Simulation summary

r²SCAN run on amorphous InGaZnO4 of low density (4.75 g/cm³), In atom (neighbours O at 2.05, 2.08, 2.09 and 2.13 Å; H at 2.33 Å; nearest metal Ga at 3.08 Å; 2.27 Å from the defect) at an O vacancy holding one H (charge 0; as H on metal; the missing O was bonded to 2 In and 1 Ga; nearest metals Ga at 1.8 Å, In at 2.3 Å, Zn at 2.9 Å, In at 3.0 Å and Ga at 3.1 Å) (remark: not checked against measurements; a learned potential made the glass; this method's Ga and In couplings were 30 to 70% too small in two measured radicals; the isotropic part lacks core polarization; this form is never the stable one in HSE06) finished: isotropic hyperfine constant A_iso of ¹¹⁵In = 88.8 MHz, ¹¹⁵In HFCC (smallest-magnitude principal component) = 87.1 MHz, intermediate-magnitude principal value of the ¹¹⁵In hyperfine tensor = 87.4 MHz, ¹¹⁵In hyperfine interaction along the principal axis of strongest coupling = 92.0 MHz